Crystal; Space group; Functional; Other spins edge below the valence band top [eV]; Other spins edge above the conduction band bottom [eV]
monoclinic MnBaTl2Cl6; P2_1/c, no. 14; r²SCAN+U+rVV10; 0.34; 0.11
rhombohedral Ba7BiB6O18; R-3, no. 148; r²SCAN; 0.54; 3.59
orthorhombic EuKBr3; Cmcm, no. 63; r²SCAN+rVV10; 3.64; 0.53
monoclinic TaAmEu2O6; P2_1/c, no. 14; r²SCAN; 3.43; 1.20
orthorhombic ordered Sr1.5Ca0.5MnTiO6; Cmm2, no. 35; r²SCAN+U; 0.07; 0.02
triclinic C10H16Cu3N10Zn; P-1, no. 2; r²SCAN+rVV10; 0.38; 1.27
Ag2GaCrF8; Cmmm; r²SCAN+U; 0.19; 0.04
tetragonal WCe4O10; I4/m, no. 87; r²SCAN+U; 1.14; 0.03
rhombohedral Nb6UKCl18; R3, no. 146; r²SCAN+U; 0.27; 0.00
hexagonal CeFrS2; P6_3/mmc, no. 194; r²SCAN+rVV10; 2.06; 0.13
monoclinic Mn5HgCl12; C2/m, no. 12; r²SCAN+U+rVV10; 0.04; 0.08
monoclinic C2H5ClCuO4; P2_1/c, no. 14; r²SCAN+rVV10; 0.11; 3.28